First-principles data

When ZrFeRhGa in F-43m, cubic (at 9 GPa) is calculated with HSE06, the calculated bandgap energy is 0.9 eV.
We ran MGGAC on ordered KNaSe0.5Te0.5 in P4mm, tetragonal and found that its calculated bandgap energy is 3.3 eV.
We ran HSE06 on HgGaAsTe in Cm, monoclinic and found that its calculated bandgap energy is 0.0 eV.
We ran HSE06 on NaRhS2 in R-3m, rhombohedral and found that its calculated bandgap energy is 2.1 eV.